DFT results

rev-vdW-DF2 run on Sn_3 supported on hydroxylated α-Al2O3 (0001) with 15.3 bridging OH/nm², most stable configuration found, no reaction with the surface (remark: the same calculation in r2SCAN+rVV10 missed its lab check) finished: binding energy per atom relative to isolated adatoms (positive = bound) = 0.95 eV, E_detach (one atom to an isolated adatom) = 1.19 eV
RPBE run on nickel cluster containing 3 atoms, supported on cobalt(0001), most stable configuration found, no reaction with the surface (remark: the same calculation in r2SCAN+rVV10 missed its lab check) finished: binding energy per atom relative to isolated adatoms (positive = bound) = 0.27 eV, E_detach (one atom to an isolated adatom) = 0.54 eV, energy per metal atom referenced to the bulk phase of the metal = 0.58 eV, energy released per atom on forming the adsorbed cluster from free gas-phase atoms (positive if exothermic) = 3.55 eV
RPBE run on Pd_n (n = 6) on O-precovered Ru(0001) (¼ ML O in hcp hollows, 2×2 periodicity), most stable configuration found, no reaction with the surface (remark: the same calculation in r2SCAN+rVV10 missed its lab check; a larger cell may hold a lower, longer shape; rests on an intact structure that is metastable against reacting with the surface) finished: binding energy per atom relative to isolated adatoms (positive = bound) = 0.06 eV, E_detach (one atom to an isolated adatom) = -0.01 eV, energy released per atom on forming the adsorbed cluster from free gas-phase atoms (positive if exothermic) = 2.69 eV, fragmentation energy into adsorbed clusters of 4 and 2 atoms = 0.26 eV, fragmentation energy into adsorbed clusters of 3 and 3 atoms = 0.12 eV
r2SCAN+rVV10 run on Ni6 adsorbed on single-layer 1T-HfS2, most stable configuration found, no reaction with the surface (remark: this method missed its lab check; a larger cell may hold a lower, longer shape; rests on an intact structure that is metastable against reacting with the surface; the flat form isn't level) finished: binding energy per atom relative to isolated adatoms (positive = bound) = -0.42 eV, E_detach (one atom to an isolated adatom) = -0.67 eV, energy per metal atom referenced to the bulk phase of the metal = 1.05 eV, energy released per atom on forming the adsorbed cluster from free gas-phase atoms (positive if exothermic) = 3.80 eV, fragmentation energy into adsorbed clusters of 4 and 2 atoms = -0.28 eV, fragmentation energy into adsorbed clusters of 3 and 3 atoms = -0.59 eV
RPBE run on rhodium cluster containing 2 atoms, supported on silver(111), most stable configuration found, no reaction with the surface (remark: the same calculation in r2SCAN+rVV10 missed its lab check) finished: binding energy per atom relative to isolated adatoms (positive = bound) = 0.65 eV, E_detach (one atom to an isolated adatom) = 1.29 eV, energy per metal atom referenced to the bulk phase of the metal = 2.09 eV, energy released per atom on forming the adsorbed cluster from free gas-phase atoms (positive if exothermic) = 2.90 eV
r2SCAN+rVV10 run on ruthenium cluster containing 5 atoms, supported on rhodium(111), most stable configuration found, no reaction with the surface (remark: this method missed its lab check; the slab's magnetism may be an artefact) finished: binding energy per atom relative to isolated adatoms (positive = bound) = 0.74 eV, E_detach (one atom to an isolated adatom) = 0.90 eV, energy per metal atom referenced to the bulk phase of the metal = 1.34 eV, energy released per atom on forming the adsorbed cluster from free gas-phase atoms (positive if exothermic) = 5.33 eV, fragmentation energy into adsorbed clusters of 3 and 2 atoms = 1.62 eV
rev-vdW-DF2 run on a 4-atom Ti cluster on monolayer WSe2, lowest form found, unreacted with the surface (remark: the same calculation in r2SCAN+rVV10 missed its lab check) finished: binding energy per atom relative to isolated adatoms (positive = bound) = 1.54 eV, energy per metal atom referenced to the bulk phase of the metal = 2.07 eV, energy released per atom on forming the adsorbed cluster from free gas-phase atoms (positive if exothermic) = 3.31 eV, fragmentation energy into adsorbed clusters of 2 and 2 atoms = 3.54 eV
HSE06+D3(BJ)//r2SCAN+rVV10 run on a 2-atom Ru cluster on Si(100)-(2×1), with one Cl on each dimer atom, lowest form found, including any reaction with the surface (remark: the same calculation in r2SCAN+rVV10 missed its lab check; an atom lies within the surface; may include a change of the surface itself; includes the cost of raising sunken adatoms to the surface; it reacts with the surface, and a lower structure may well be missing; the program warned about an electronic state) finished: binding energy per atom relative to isolated adatoms (positive = bound) = 0.48 eV
r2SCAN+rVV10 run on 4-atom Mo cluster on bare C54-TiSi2(001), most stable configuration found, no reaction with the surface (remark: this method missed its lab check; rests on an intact structure that is metastable against reacting with the surface; the thin slab distorts; the surface is metastable, as it has a lower form) finished: binding energy per atom relative to isolated adatoms (positive = bound) = 0.86 eV, E_detach (one atom to an isolated adatom) = 1.79 eV, energy per metal atom referenced to the bulk phase of the metal = 1.26 eV, energy released per atom on forming the adsorbed cluster from free gas-phase atoms (positive if exothermic) = 4.73 eV, fragmentation energy into adsorbed clusters of 2 and 2 atoms = 1.88 eV
DFT-PBEsol run on gold cluster containing 3 atoms, supported on platinum(111), most stable configuration found, no reaction with the surface (remark: the same calculation in r2SCAN+rVV10 missed its lab check) finished: binding energy per atom relative to isolated adatoms (positive = bound) = 0.20 eV, E_detach (one atom to an isolated adatom) = 0.38 eV, energy per metal atom referenced to the bulk phase of the metal = 0.31 eV, energy released per atom on forming the adsorbed cluster from free gas-phase atoms (positive if exothermic) = 3.42 eV
r2SCAN+rVV10 run on 3-atom Ti cluster on TiN(111) capped by 1 ML F occupying the N sites of the following layer, most stable structure found, including reactions with the surface (remark: this method missed its lab check; it reacts with the surface, and a lower structure may well be missing; an idealized termination) finished: binding energy per atom relative to isolated adatoms (positive = bound) = 1.28 eV, energy per metal atom referenced to the bulk phase of the metal = 1.07 eV, energy released per atom on forming the adsorbed cluster from free gas-phase atoms (positive if exothermic) = 3.80 eV
DFT-PBEsol run on Al_5/θ-TaN(0001):NH (1 ML, on the next N sites), most stable configuration found, no reaction with the surface (remark: the same calculation in r2SCAN+rVV10 missed its lab check; an idealized termination) finished: binding energy per atom relative to isolated adatoms (positive = bound) = -0.47 eV, energy per metal atom referenced to the bulk phase of the metal = 0.50 eV, energy released per atom on forming the adsorbed cluster from free gas-phase atoms (positive if exothermic) = 3.31 eV, fragmentation energy into adsorbed clusters of 3 and 2 atoms = -0.32 eV
r2SCAN+rVV10 run on Cu_2 on W(110)-(2×1)-O (0.5 ML, threefold hollow sites), most stable configuration found, no reaction with the surface (remark: this method missed its lab check) finished: binding energy per atom relative to isolated adatoms (positive = bound) = 0.18 eV, E_detach (one atom to an isolated adatom) = 0.37 eV, energy per metal atom referenced to the bulk phase of the metal = 0.77 eV, energy released per atom on forming the adsorbed cluster from free gas-phase atoms (positive if exothermic) = 3.37 eV
r2SCAN+rVV10 run on cluster of 3 copper atoms on a bare (10-10)-oriented wurtzite ZnO substrate, most stable configuration found, no reaction with the surface (remark: this method missed its lab check) finished: binding energy per atom relative to isolated adatoms (positive = bound) = 0.71 eV, E_detach (one atom to an isolated adatom) = 1.01 eV, energy per metal atom referenced to the bulk phase of the metal = 1.32 eV, energy released per atom on forming the adsorbed cluster from free gas-phase atoms (positive if exothermic) = 2.82 eV
r2SCAN+rVV10 run on Ti_2/ML-MoS2 (ML = monolayer), most stable configuration found, no reaction with the surface (remark: this method missed its lab check; rests on an intact structure that is metastable against reacting with the surface) finished: binding energy per atom relative to isolated adatoms (positive = bound) = 0.46 eV, E_detach (one atom to an isolated adatom) = 0.93 eV, energy per metal atom referenced to the bulk phase of the metal = 1.99 eV, energy released per atom on forming the adsorbed cluster from free gas-phase atoms (positive if exothermic) = 2.88 eV
rev-vdW-DF2 run on 5-atom Ru cluster on bare β-Si3N4(0001), most stable configuration found, no reaction with the surface (remark: the same calculation in r2SCAN+rVV10 missed its lab check; the surface is metastable, as it has a lower form) finished: binding energy per atom relative to isolated adatoms (positive = bound) = 0.30 eV, E_detach (one atom to an isolated adatom) = -0.05 eV, energy per metal atom referenced to the bulk phase of the metal = 1.29 eV, energy released per atom on forming the adsorbed cluster from free gas-phase atoms (positive if exothermic) = 5.87 eV, fragmentation energy into adsorbed clusters of 3 and 2 atoms = -0.59 eV